- In2Sn3Cl8 in C2/m, #12: r2SCAN+rVV10 E_hull 108 meV per atom, cohesive energy (E_coh) 3.09 eV/atom, mass per unit volume 3.57 g/cc, formation energy per atom including spin-orbit coupling -1.062 eV/atom